First-principles data

Crystal	Symmetry	System	Functional	Remark	Result
InNaSb	#1	-	r2SCAN+SOC	-	calculated energy of the lowest unoccupied state relative to the highest occupied state 0.101 eV
(0001) NiLi₂O₂ surface	#164	thickness t = 4.9 Å	LDA+U+SOC	-	magnetic moment per atom 0.40 μ_B/atom
Ti₂WSi₂C₅	#160	point defect N_C (site 3 of 5), 1/20 substitution	r2SCAN+SOC	doubtful: it includes the strain energy of another functional's geometry	substitution energy -2.47 eV
ScAu5	P-62m	-	r2SCAN	-	near-Fermi-level density of states (DOS, window half-width ≈ 0.4 eV) 0.487 states/eV per atom